Calculated properties

formula, space group, case, functional, remark, result
"Si(100)-(2×1), with one H on each dimer atom", -, "etch step (*Si)2(*SiH)SiCl + HCl(g) → (*Si)2SiCl2 + *SiH2 (HCl breaking the Si-Si dimer bond), 1.18 nm² cell", RPBE//r²SCAN+rVV10, not checked against measurements, reaction energy ΔEr from the isolated reactants to the product 0.04 eV
CH₃CH(CH₃)CH₃* -> CH₃CH(CH₂)CH₃* + H* on γ-TiAl(110) with Al termination, -, -, rev-vdW-DF2, this method missed its lab check, Ea from the adsorbed reactant 1.55 eV; apparent activation energy relative to the gas-phase reactant 1.22 eV
dissociation of adsorbed cyclo[C(CH₃)CH₂CH₂CH₂CH] into cyclo[C(CH₃)CH₂CH₂CHCH]* and H* on Al/Sc-terminated Al₃Sc(111), -, -, rev-vdW-DF2, not checked against measurements, "reaction energy E_rxn, non-interacting separate adsorbates -0.11 eV"
clean MgO(100), -, "C atom (bonded to 3 H and Al; one of 2 alike) of intact adsorbed AlMe3, adsorbed at a surface density of 0.71 × 10¹⁴ per cm²", r²SCAN ΔSCF on r²SCAN+rVV10 geometries, not checked against measurements, "C 1s photoelectron binding-energy shift ΔEb, taking C bonded to 3 H and Al in gaseous (CH3)3Al as zero -1.65 eV; C 1s core-electron binding-energy shift excluding final-state relaxation, relative to C coordinated by 3 H and Al in gas-phase AlMe₃ -0.62 eV; final-state (screening) part of the C 1s shift (relative to C bonded to 3 H and Al in gaseous AlMe3) -1.03 eV"
fluorite-type nickel disilicide, -, Zr replacing Ni, PBEsol, not checked against measurements, "relaxation volume 19.2 Å³; strain derivative of the formation energy under tensile biaxial strain in the (001) plane -110 meV/%; dE_f/dε (uniaxial stress ∥ [100], tensile ε > 0) -32 meV/%"
the gas-phase dissociative electron attachment e⁻ + GeMe3(SMe) → GeMe2(SMe) + CH3⁻, -, -, r²SCAN-D4//ωB97X-D3(BJ), not checked against measurements, thermochemical threshold Eth(0 K) 3.15 eV
"bare NiSi(010), in the setting Pnma, whose b is the shortest axis", -, "O atom (bonded to C; one of 4 alike) of intact adsorbed W(CO)6, coverage 0.89 per nm²", r²SCAN on r²SCAN+rVV10 geometries, "the thin slab distorts; the surface is metastable, as it has a lower form; a bond of the surface opens", "ground-state QTAIM charge of O -1.14 e; Q_Bader of O (final state, incl. core-hole charge) -0.72 e; change in adsorbate Bader electron population from the ground state to the core-hole state (overestimates electron transfer) 0.78; full span of initial-state O 1s XPS shifts within the set of like atoms (highest − lowest) 0.71 eV"
individual Cu atom on an uncovered AlN(101̄0) substrate, -, -, transition-state theory on HSE06//r²SCAN+rVV10 with r²SCAN+rVV10's prefactor, the same calculation in r2SCAN+rVV10 missed its lab check on barriers, single-path hopping rate in the most favourable direction at 25 °C 850 s⁻¹; single-path hopping rate in the most favourable direction at 100 °C 77000 s⁻¹; single-path hopping rate in the most favourable direction at 250 °C 1.3e+07 s⁻¹; single-path hopping rate in the most favourable direction at 400 °C 2.2e+08 s⁻¹
clean TiN(100), -, "reaction MoF6 → MoF5* + F* at a full inhibitor layer of aniline (bound by aniline → C6H6N* + ½ H2; 4.5 per nm²), less one molecule per cell,, surface cell area 1.78 nm², p = 10 Pa", transition-state theory on r²SCAN+rVV10, "not checked against measurements; from a constrained structure, not a true saddle; the adsorbed precursor is ionized, so this holds only at about one per cell; the rate leaves out the wait in a deeper state, so may be far too fast; the top may be a constrained point on the way into the layer; with estimated vibrations", "log10(r_net / s⁻¹) per site at 250 °C, competing reactions neglected 4.2; log10(r_net / s⁻¹) per site at 400 °C, competing reactions neglected 4.1; log10(r_net / s⁻¹) per site at 550 °C, competing reactions neglected 4.1"
aqueous oxidation of the Si-Si bond of SiH3-SiH3 (a cluster model of silicon) by H2O2 with F⁻, -, "nonconcerted oxidation, 3 additional explicit H₂O, 1 M preformed etchant complex", DLPNO-CCSD(T)/CBS//B3LYP-D4 plus ωB97M-V/SMD solvation, this method missed its lab check; the change with temperature is unreliable, log10(k_Eyring/s⁻¹) per bond at 80 °C with 1 mol/L pre-associated etchant -3.0
clean ruthenium (0001) surface, -, "N,N-dimethylaniline adsorbed, surface cell area 1.01 nm², p = 10 Pa", transition-state theory on rev-vdW-DF2//r²SCAN+rVV10, this method missed its lab check on desorption, "log10 of the equilibrium fractional coverage by the intact molecule at 250 °C, ignoring reactions 0.0"
Cl_O in amorphous In-Ga-Zn-O (In:Ga:Zn = 2:2:1), -, "EF at CBM, vs. ½Cl₂ and ½O₂, original O-site coordination: 1 Ga (1.86 Å) + 2 In (2.09, 2.23 Å)", DD-PBE0, a learned potential made the glass; not checked against measurements; one site in one model, charged-state formation energy (q = +1) 1.47 eV
Ta, Im-3m, -, r²SCAN with spin–orbit coupling + Boltzmann transport, the mean free path is too short for Boltzmann transport to be reliable, "phonon-limited electron mean free path at 295 K, calculated as ρλ divided by the phonon-limited resistivity 3.02 nm; current-weighted electron MFP at 295 K 3.36 nm"
4H-SiC(0001) surface with one OH group bonded to each topmost Si, -, "MoCl5 adsorbed, surface cell area 0.98 nm², p = 10 Pa", transition-state theory on HSE06-D3(BJ)//r²SCAN+rVV10, not checked against measurements; on the hexagonally stacked one of this polytype's two terraces, "log10 of the equilibrium fractional coverage by the intact molecule at 250 °C, ignoring reactions -7.9"
the gas-phase reaction SiH3(nPr) → SiH2 + C3H8, -, -, transition-state theory on ωB97M-V//PBE0-D3(BJ), not checked against measurements, base-10 logarithm of the high-pressure limiting rate constant (in s⁻¹) at 200 °C -18.9; base-10 logarithm of the high-pressure limiting rate constant (in s⁻¹) at 300 °C -13.2; base-10 logarithm of the high-pressure limiting rate constant (in s⁻¹) at 400 °C -9.2
silicon nitride, P6₃/m, "β-Si₃N₄ structure, uniaxial compression along [0001], all other stress components relaxed", HSE06 on r²SCAN geometries, not checked against measurements; in r2SCAN an instability sets in before the peak, theoretical compressive strength estimated at the r2SCAN peak-stress strain 267.9 GPa
rhombohedral LaAlO3, R-3c, "Si on Al's site, charge +1, atom: O with 1 Si at 1.81 Å, 1 Al at 2.00 Å and 4 La at 2.54 to 2.86 Å, 1.8 Å from the defect", r2SCAN, -, O Bader charge q (ground state) -1.56 e; Δq_Bader(O) relative to the pristine bulk -0.01 e
the gas-phase dissociative ionization e⁻ + CrO2(OH)2 → CrO(OH)2 + O⁺ + 2 e⁻, -, -, ωB97M-V//ωB97X-D3(BJ), "not checked against measurements; unsure, as CCSD(T) disagrees; the double hybrid and the other functionals disagree", thermochemical threshold Eth(0 K) 17.61 eV
Cr2 Ta1, Fd3̄m, r2SCAN-optimized geometry, r2SCAN, -, "resistivity–mean free path product, constant-λ approximation 10.3 ×10⁻¹⁶ Ω m²"
2H-MoSe₂ (P63/mmc) substitutionally doped with vanadium to 5.0×10²⁰ cm⁻³ (3.12% of the molybdenum sites), -, "periodically doped bulk layered solid, neutral dopants, cell held at the pristine r2SCAN+rVV10 size and shape, no spin-orbit interaction", TASK on r²SCAN+rVV10 geometries, the same calculation in HSE06 missed its lab check, m*_opt along c (rigid-band model of the undoped host at the same hole density) 1.30 mₑ; conductivity effective mass perpendicular to c for the undoped host with rigid bands at the same hole concentration 0.833 mₑ
bare W(110), -, "reaction Hf(OtBu)4 → C16H35HfO4* + H* (by C-H scission; Hf(OtBu)4 = tetrakis(tert-butoxo)hafnium) at a full inhibitor layer of pyridine (bound by pyridine → C5H4N* + ½ H2; 4.7 per nm²), 1.48 nm² cell", rev-vdW-DF2//r²SCAN+rVV10, "not checked against measurements; the inhibitors move aside, over an unknown barrier", "ΔETS (vs. separated reactants) 2.41 eV; activation barrier relative to the adsorbed state 3.19 eV; shift of the transition-state energy by the inhibitor, inhibited less uninhibited surface, each at its best site 4.63 eV; reaction energy from the separated reactants to the adsorbed products 1.97 eV"
gaseous Cu(nacnac)(PH3), -, "name: (N,N'-dimethyl-2,4-pentanediiminato)(phosphine)copper", ωB97M-V//ωB97X-D3(BJ), not checked against measurements, vertical ionization energy 6.39 eV; adiabatic ionization energy (AIE) 6.25 eV
gaseous Sc(vinyl)2, -, name: divinylscandium, ωB97M-V//ωB97X-D3(BJ), not checked against measurements, adiabatic ionization energy (AIE) 5.53 eV
breakdown of CH₂CCCHCHCHCO already adsorbed on rhodium (211) into CH₂CCCHCHCH* and CO*, -, -, rev-vdW-DF2, -, "C···C distance in the TS, breaking bond 1.72 angstrom; rigid-slab imaginary frequency at the first-order saddle point, given as a positive number 286 1/cm; net adsorbate charge at the transition state from Bader analysis -0.76 e; ZPE difference between transition state and initial state -0.06 eV"
monoclinic HfO2(010) between W(110) electrodes with 5.6 more O per nm², -, W atom (bonded to 2 O at 2.08 to 2.09 Å and 9 W at 2.70 to 3.23 Å; bonded to the added O; in the electrode's outer plane) at interstitial O (1.5 Å into the monoclinic HfO2(010) from the electrode's outer plane) in a stack, r²SCAN ΔSCF, atoms' shifts narrowly missed their lab check; one small model of the interface, defect-induced shift in the W 4f binding energy of the same atom 0.40 eV
neutral Se atom interacting with a neutral La atom in vacuum, -, "lowest-lying state found, measured from the free-atom dissociation limit", scalar-relativistic Hartree-Fock, not checked against measurements, V(r = 1.3 Å) 75.67 eV; V(r = 1.4 Å) 51.90 eV; V(r = 1.5 Å) 35.23 eV; V(r = 1.6 Å) 23.30 eV; V(r = 1.8 Å) 8.755 eV; V(r = 2 Å) 1.618 eV
oxygen vacancy in an O-excess (5.6 nm⁻²) stack of monoclinic HfO₂(010) between Mo(110) electrodes, -, "in monoclinic HfO₂, 4.4 Å from the outermost electrode layer at interface 1, site with 4 Hf nearest neighbours, areal density 9.4×10¹³ cm⁻²", r2SCAN, one site in one model; not checked against measurements, "formation energy at the metal gate Fermi level, chemical potential from O₂ molecules 6.60 eV; E_scav(O), this site → interstitial in the electrode interior (negative = exothermic) 5.75 eV; O transfer energy from this site to the nearer interface (negative = favourable) 2.70 eV"
YAl3N4, Cm, "Ni on Y's site, an ordered alloy, with the pure elements as reservoirs", HSE06, a hybrid suits this metal reservoir poorly; not checked against measurements, ΔEf(q = -1) with the Fermi energy at the VBM 4.81 eV
Si in place of Al at the 180° domain wall on (10-10) in wurtzite AlN, -, "the zigzag inversion boundary IDB*, charge +1, one defect per 185 Å² of wall", r²SCAN+rVV10, "not checked against measurements; uncorrected for its images' field, which can attract the wall", domain-wall binding energy of the defect (positive = bound) 0.097 eV; magnitude of the defect energy difference between the two domains 0.000 eV
amorphous TiO2 with 4.1 OH per nm², -, "reaction [C5H7O2]* + HfCl4 → Cl* + [C5H7O2]HfCl3* at a full inhibitor layer of acetylacetone (enol) (bound by Hacac + OH* → C5H7O2* + H2O; 2.0 per nm²), 1.46 nm² cell, gas at 10 Pa", transition-state theory on ωB97M-V//r²SCAN+rVV10, not checked against measurements; a higher saddle may lie on the way; one patch of a glass that a learned potential made; with estimated vibrations, log10 of the forward rate constant from the adsorbed state (s⁻¹) at 250 °C 0.7
gas-phase reaction SiH3Cl → SiH3 + Cl, -, -, ωB97M(2)//PBE0-D3(BJ), not checked against measurements, reaction enthalpy ΔrH at T = 298 K 455.4 kJ mol⁻¹
gas-phase dissociative electron attachment e⁻ + PH2(NHMe) → PH(NHMe) + H⁻, -, -, B2GP-PLYP-D3(BJ)//ωB97X-D3(BJ), not checked against measurements, thermochemical threshold Eth(0 K) 2.59 eV